one adsorbed Na atom on an Rh(110) substrate / transition-state theory on PBEsol (remark: the same calculation in r2SCAN+rVV10 missed its lab check on barriers) / rate per path of hopping in the second easiest direction (25 °C) 83000 s⁻¹ / rate per path of hopping in the second easiest direction (100 °C) 2.7e+06 s⁻¹ / rate per path of hopping in the second easiest direction (250 °C) 1.4e+08 s⁻¹ / rate per path of hopping in the second easiest direction (400 °C) 1.3e+09 s⁻¹